First-principles data

Formula  System  Method  Remark  Oxygen-17 quadrupolar coupling C_Q [MHz]
am-InGaZnO4  O atom (bonded to 1 In, 1 Ga and 1 Zn; 2.72 Å from the defect) at an O vacancy (charge +2; the missing O was bonded to 2 In, 1 Ga and 1 Zn; nearest metals Zn at 2.5 Å, In at 2.5 Å, Ga at 2.7 Å, In at 2.8 Å and Zn at 3.1 Å)  LAK on r2SCAN geometries  such values missed their lab check; a learned potential made the glass  4.54